{"formula": "trigonal BaLa2Co", "sg": "P-3m1", "xc": "MACE-MPA-0 (machine-learned potential)", "G_VRH [GPa]": 4.57, "Young's modulus (Voigt–Reuss–Hill average) [GPa]": 12.76, "elastic stiffness constant C11 [GPa]": 39.64, "elastic stiffness constant C12 [GPa]": 20.14, "elastic stiffness constant C13 [GPa]": 10.79, "elastic stiffness constant C33 [GPa]": 27.27}
{"formula": "GaAl3AsSb3", "sg": "Amm2", "case": "neutral Sb interstitial, 32-atom cell", "xc": "HSE06", "calculated largest energy gap near the Fermi level [eV]": 0.540, "calculated highest occupied to lowest unoccupied eigenvalue gap [eV]": 0.000}
{"formula": "NbWRu2O8", "sg": "Pmmm", "case": "neutral O vacancy (next to 2 Ru and 1 W), 36-atom cell, from the pure elements", "xc": "r²SCAN", "ΔEf [eV]": 4.27}
{"formula": "Ru3NiAl6", "sg": "Amm2", "case": "(010) surface, 4.3 Å film", "xc": "PBEsol", "electron work function [eV]": 4.73}